## AuAg2SiSe4 [I-42m, #121], (100) surface, 8.7 Å film
BEEF-vdW results
work function φ: 6.01 eV

## VRu3, slab cut parallel to the (111) plane, about 9 Å thick, with Ir for the outermost Ru
DFT (LDA) results
work function φ: 5.34 eV